Computed values

## a-SiO2 slab with 4.1 surface OH per nm², reaction O-H* + Ru(EtCp)2 → O-Ru(EtCp)* + EtCpH (Ru(EtCp)2 = bis(ethylcyclopentadienyl)ruthenium) at a full inhibitor layer of benzotriazole (bound by benzotriazole + OH* → C6H4N3* + H2O; 2.1 per nm²), 1.45 nm² cell
ωB97M-V//r2SCAN+rVV10 results
remark: not checked against measurements; one patch of a glass that a learned potential made; the slab has a lower form
ΔE, separated reactants → adsorbed products: 0.71 eV

## amorphous InGaZnO4 generated with a cooling rate of 3 K/ps, Zn atom (neighbours O at 1.82, 1.91 and 1.98 Å; nearest metal Ga at 2.78 Å; 2.32 Å from the defect) at an O vacancy (charge +2; the missing O was bonded to 1 In, 1 Ga and 1 Zn; nearest metals Ga at 2.2 Å, In at 2.3 Å, Zn at 2.3 Å, Zn at 2.7 Å and Zn at 3.2 Å)
LAK on r2SCAN geometries results
remark: such values missed their lab check; a learned potential made the glass
⁶⁷Zn quadrupolar coupling constant C_Q: 51.1 MHz
electric field gradient asymmetry parameter: 0.61

## C2H4* on the N-terminated ε-TaN(10-11) surface
RPBE//rev-vdW-DF2 results
remark: the same calculation in rev-vdW-DF2 missed its lab check on binding energies
harmonic Gibbs free energy of adsorption at 10 Pa and 200 °C: -0.09 eV
harmonic Gibbs free energy of adsorption at 10 Pa and 300 °C: 0.16 eV
harmonic Gibbs free energy of adsorption at 10 Pa and 400 °C: 0.40 eV

## complexation of aqueous [Ge(H3SiO4)(OH)3] by H4SiO4 to form [Ge(H3SiO4)2(OH)2] with loss of H2O, ligand, in any protonation state: silicate
DLPNO-CCSD(T)/CBS//B3LYP-D4 plus ωB97M-V/SMD solvation with no outer waters results
remark: not checked against measurements, and ωB97M-V/SMD's mean absolute error on binding constants is 8.1 log units
logarithmic equilibrium constant log K at 25 °C: -0.4

## gaseous MnS⁻, septet, anion of: manganese monosulfide
ωB97X-D3(BJ) results
remark: a ground state's spin is unsure
Hirshfeld atomic charge of Mn: -0.20 e
Hirshfeld atomic charge of S: -0.80 e
Hirshfeld spin on Mn: 5.74
Hirshfeld spin on S: 0.26

## β-silicon nitride, complex of a Ge substitutional on Si and a P substitutional on Si (Ge_Si–P_Si), charge -1
r²SCAN results
remark: such values missed their lab check
initial-state N 1s BE shift vs. pristine bulk (one atom, 0.9 Å from defect center): -0.05 eV
initial-state N 1s BE shift vs. pristine bulk (one atom, 1.9 Å from defect center): -0.12 eV
initial-state ΔEB(N 1s), defective minus perfect crystal, for a single atom 2.5 Å from the defect centre (lower signed value of 2 site types there): -2.88 eV
N 1s BE shift vs. defect-free bulk in the initial-state approximation (single atom 2.5 Å from the defect centre, higher-valued of 2 environments at this distance): -0.27 eV
initial-state N 1s BE shift vs. pristine bulk (one atom, 2.6 Å from defect center): -0.35 eV
Si 2p core-electron binding energy shift ΔCEBE referenced to defect-free bulk (initial-state model, mean of 2 atoms at a distance of 2.6 Å from the defect centre): -0.44 eV

## polar orthorhombic (Pca21) Hf0.5Zr0.5O2, (111) film at +3% biaxial strain, one quasi-random Hf16Zr16O64 cell, lowest unconstrained path found for polarization reversal in 32 formula units
HSE06 on r2SCAN+rVV10 geometries results
remark: not checked against measurements
ferroelectric switching barrier: 20.0 meV per formula unit

## NiAl in Pm-3m, under a constant hydrostatic pressure of 8 GPa, in tension along [100], other stresses relaxed, stress and strain counted from the hydrostatic state
r²SCAN results
remark: past the first instability in r2SCAN
transverse strain ε⊥ orthogonal to [010] and the load under an applied tensile strain of 40%: -10.9 %
transverse strain ε⊥ orthogonal to [010] and the load under an applied tensile strain of 42.5%: -11.2 %
transverse strain ε⊥ orthogonal to [010] and the load under an applied tensile strain of 45%: -11.3 %
transverse strain ε⊥ orthogonal to [010] and the load under an applied tensile strain of 47.5%: -11.5 %
transverse strain ε⊥ orthogonal to [010] and the load under an applied tensile strain of 50%: -11.7 %
transverse strain ε⊥ orthogonal to [010] and the load under an applied tensile strain of 52.5%: -11.8 %